Calculated properties

r2SCAN+D3(BJ) predicts that ordered WSe₀.₅Te₁.₅ (Pm, No. 6) (+1.5% isotropic strain within the (001) plane) has a maximum distance from W to its first-shell neighbors of 2.869 Å and an out-of-plane strain normal to (001) of -1.788 %.
DFT-r2SCAN predicts that Al₃Ti₂W (Amm2, No. 38) (+2.4% uniaxial strain parallel to [001]) has a maximum distance from W to its first-shell neighbors of 2.928 Å and an average lateral strain of -0.824 %.
r2SCAN+D3(BJ) predicts that W₃TaSe₈ (Imm2, No. 44) (+1% uniaxial strain parallel to [100]) has a maximum distance from W to its first-shell neighbors of 2.548 Å and an average lateral strain of -0.168 %.
DFT-r2SCAN predicts that WV3O8 (Cmmm) (+2% biaxial strain in the (001) plane) has a maximum distance from W to its first-shell neighbors of 1.960 Å and an out-of-plane strain normal to (001) of -1.373 %.
DFT-r2SCAN predicts that WNb₁₁ (Immm, No. 71) (at 5 GPa) has a maximum distance from W to its first-shell neighbors of 2.806 Å and a volume change of -2.567 %.
DFT-r2SCAN gives W₂Ta₅ (C2/m, No. 12) (-0.5% isotropic strain within the (001) plane) a maximum distance from W to its first-shell neighbors of 2.815 Å and an out-of-plane strain normal to (001) of 0.469 %.
DFT-r2SCAN gives W4BC (P2/c) (+0.75% biaxial strain in the (100) plane) a maximum distance from W to its first-shell neighbors of 2.174 Å and an out-of-plane strain normal to (100) of -0.632 %.
DFT-r2SCAN gives Co₃Ir₃WTa (Amm2, No. 38) (at 5 GPa) a maximum distance from W to its first-shell neighbors of 2.749 Å and a volume change of -1.627 %.
r2SCAN+D3(BJ) gives ordered W₀.₇₅Mo₀.₂₅S₂ (Imm2, No. 44) (-3% isotropic strain within the (010) plane) a maximum distance from W to its first-shell neighbors of 2.386 Å and an out-of-plane strain normal to (010) of 1.160 %.
DFT-r2SCAN predicts that W3TaB4 (Amm2) (+3% biaxial strain in the (100) plane) has a maximum distance from W to its first-shell neighbors of 2.616 Å and an out-of-plane strain normal to (100) of -2.091 %.
DFT-r2SCAN gives W₆Mo (C2/m, No. 12) (at 12 GPa) a maximum distance from W to its first-shell neighbors of 2.719 Å and a volume change of -3.489 %.
DFT-r2SCAN predicts that W2MoCo2Ni7 (C2/m) (-4.5% biaxial strain in the (010) plane) has a maximum distance from W to its first-shell neighbors of 2.679 Å and an out-of-plane strain normal to (010) of 7.402 %.